{"compound": "monoclinic Ca₂Pd₃Si₂", "space_group": "C2/m", "method": "DFT-r2SCAN", "bulk resistivity times mean free path along the axis where the product is largest [×10⁻¹⁶ Ω m²]": 189}
{"compound": "monoclinic Sr₂Ca₂CoFe₃O₁₂", "space_group": "Pm", "method": "r2SCAN+U", "volume magnetization μ_0M [T]": 0.79, "spin polarisation at the Fermi level [%]": 100}
{"compound": "LiPN2", "space_group": "I-42d", "method": "r2SCAN shifted to the HSE06 gap", "refractive index n (λ → ∞)": 1.97, "high-frequency dielectric constant ε_∞": 3.87, "refractive index at a wavelength of 589 nm": 2.00, "static electronic birefringence": 0.015, "birefringence value (Δn) at λ = 589 nm": 0.018, "Abbe number V_d": 50}
{"compound": "orthorhombic EuNiO₃", "space_group": "Pnma", "method": "r2SCAN+U", "5d-projected electron count per Eu site in the occupied bands": 1.1, "barycentre of the filled part of the Eu 5d band referenced to the Fermi energy [eV]": -3.52, "4f-projected electron count per Eu site in the occupied bands": 6.2, "barycentre of the filled part of the Eu 4f band referenced to the Fermi energy [eV]": -1.22, "3d-projected electron count per Ni site in the occupied bands": 8.0, "barycentre of the filled part of the Ni 3d band referenced to the Fermi energy [eV]": -3.81}
{"compound": "triclinic CuMn₂(PO₄)₃", "space_group": "P-1", "method": "DFT-HSE06", "theoretical E_g [eV]": 2.3}
{"compound": "tetragonal Y₂Fe₂B₂CN", "space_group": "P4mm", "method": "DFT-r2SCAN", "average volume per atom [A^3/atom]": 12}
{"compound": "triclinic SrMgNi(PO₄)₂", "space_group": "P-1", "method": "r2SCAN+U", "minimum phosphorus–oxygen bond distance d_min [Å]": 1.51, "minimum nickel–oxygen bond distance d_min [Å]": 1.97, "minimum magnesium–oxygen bond distance d_min [Å]": 2.01, "minimum strontium–oxygen bond distance d_min [Å]": 2.52}
{"compound": "tetragonal LaZn₁₂", "space_group": "I4/mmm", "method": "DFT-r2SCAN", "average volume per atom [A^3/atom]": 16}
{"compound": "monoclinic CrFe₅Ni₆", "space_group": "C2/m", "method": "DFT-r2SCAN", "average volume per atom [A^3/atom]": 11}
{"compound": "monoclinic Ba₃AgNb₂O₉", "space_group": "C2/m", "method": "DFT-r2SCAN", "convex hull distance ΔE_hull [meV/atom]": 24, "energy of cohesion [eV per atom]": 5.94, "crystallographic density D_x [g/cm³]": 6.48}
{"compound": "monoclinic Sc₈CoNi₂", "space_group": "C2/m", "method": "DFT-r2SCAN", "volume magnetization μ_0M [T]": 0.009, "spin polarisation at the Fermi level [%]": -22}
{"compound": "inverse Heusler TiFe₂Co", "method": "DFT-r2SCAN", "plasma energy ħω_p [eV]": 4.16, "root-mean-square Fermi velocity [×10⁵ m/s]": 4.36, "resistivity–mean free path product (ρλ) [×10⁻¹⁶ Ω m²]": 14.1, "degree of spin polarization of the current [%]": 89}
{"compound": "trigonal MgSe₂O₆F₂", "space_group": "P-3", "method": "r2SCAN+rVV10", "elastic stiffness constant C15 [GPa]": -1.8}
{"compound": "rhombohedral NaCaCl₃", "space_group": "R-3", "method": "r2SCAN+rVV10", "theoretical minimum direct band gap [eV]": 6.27}
{"compound": "NdMoReO8", "space_group": "P21/c", "method": "DFT-r2SCAN", "remark": "4f levels left out", "theoretical minimum direct band gap [eV]": 3.92, "bandgap calculated with spin–orbit coupling (SOC) [eV]": 3.82, "theoretical SOC-corrected minimum direct gap [eV]": 3.84}
{"compound": "Zr6RuO", "space_group": "P-1", "method": "DFT-r2SCAN", "free-carrier plasma energy without interband screening [eV]": 2.46, "lowest principal unscreened plasma frequency [eV]": 2.05, "energy of the lowest-lying plasmon [eV]": 16.71, "solar absorptance α_s (opaque) [%]": 43, "visible light transmittance of a 10 nm film [%]": 19, "spectral width of the indefinite-permittivity range [eV]": 0.00}